Computed values

When a single Zn adatom on Si(100)-(2×1):H (1 H per Si dimer atom) is calculated with r²SCAN+rVV10 (remark: this method missed its lab check on barriers), the ΔE_hop, easy direction is 0.191 eV and the Ed (hopping, second easiest direction) is 0.197 eV. When the V adatom on single-layer 1T-HfS₂ is calculated with rev-vdW-DF2 (remark: the same calculation in r2SCAN+rVV10 missed its lab check on barriers), the ΔE_hop, easy direction is 1.002 eV. When a lone Ir ad-atom on Os(0001) is calculated with r²SCAN+rVV10 (remark: this method missed its lab check on barriers), the ΔE_hop, easy direction is 0.695 eV. We ran RPBE on a lone Y ad-atom on Rh(110) (remark: the same calculation in r2SCAN+rVV10 missed its lab check on barriers) and found that its ΔE_hop, easy direction is 0.088 eV, its Ed (hopping, second easiest direction) is 1.112 eV and its adatom–substrate atom exchange barrier is 0.536 eV. When a single cobalt adatom on Cu(111) whose surface layer is a quarter Bi is calculated with GGA-PBEsol (remark: not checked against measurements; the added element's arrangement is assumed), the ΔE_hop, easy direction is 0.516 eV and the adatom–substrate atom exchange barrier is 0.792 eV. When a lone Cl ad-atom on Pt(100) is calculated with GGA-PBEsol (remark: the same calculation in r2SCAN+rVV10 missed its lab check on barriers), the ΔE_hop, easy direction is 0.217 eV. We ran GGA-PBEsol on Ru/Ru(1 ML)/W(110) with the overlayer pseudomorphic, single adatom (remark: not checked against measurements; the search for paths was incomplete; it may sink or react before it hops; probably depends on the cell's size; the clean slab's structure differs between functionals; the added element's arrangement is assumed) and found that its ΔE_hop, easy direction is 0.396 eV. When a lone In adatom on W-terminated WC(0001) with nothing else adsorbed is calculated with r²SCAN+rVV10 (remark: this method missed its lab check on barriers), the ΔE_hop, easy direction is 0.075 eV. We ran HSE06//r²SCAN+rVV10 on the F adatom on single-layer 1T-PtS₂ (remark: the same calculation in r2SCAN+rVV10 missed its lab check on barriers) and found that its ΔE_hop, easy direction is 0.894 eV. We ran r²SCAN+rVV10 on a single Pt adatom on monolayer WS2 under 3% of biaxial tension (remark: this method missed its lab check on barriers) and found that its ΔE_hop, easy direction is 0.714 eV. We ran RPBE on isolated Al_ad on Ru(0001) (biaxial tension, ε = 1.5%) (remark: not checked against measurements) and found that its ΔE_hop, easy direction is 0.193 eV. We ran r²SCAN+rVV10 on a single Sb adatom on clean MgO(100) (remark: this method missed its lab check on barriers; the search for paths was incomplete; assumes that the spin changes freely along the path) and found that its ΔE_hop, easy direction is 0.370 eV. When the Co adatom on single-layer 1T-HfSe₂ is calculated with GGA-PBEsol (remark: the same calculation in r2SCAN+rVV10 missed its lab check on barriers; functionals disagree on its spin), the ΔE_hop, easy direction is 1.064 eV. When a lone Sb ad-atom on Al(110) is calculated with GGA-PBEsol (remark: the same calculation in r2SCAN+rVV10 missed its lab check on barriers), the ΔE_hop, easy direction is 0.677 eV and the adatom–substrate atom exchange barrier is 0.731 eV. When a lone C ad-atom on Nb(110) is calculated with r²SCAN+rVV10 (remark: this method missed its lab check on barriers; the adatom is metastable, as it's lower once it enters or rearranges the surface; it may sink or react before it hops), the ΔE_hop, easy direction is 1.748 eV. When a lone Hf adatom on Ti-terminated TiN(111) with nothing else adsorbed is calculated with RPBE (remark: the same calculation in r2SCAN+rVV10 missed its lab check on barriers; the program warned about an electronic state; the slab's magnetism may be an artefact), the ΔE_hop, easy direction is 0.147 eV.